formula & space group & method & mean atomic volume [Å³/atom] \\
\hline
ordered Ga0.5Al0.5N & R3m & MACE-MPA-0 (machine-learned potential) & 11.2 \\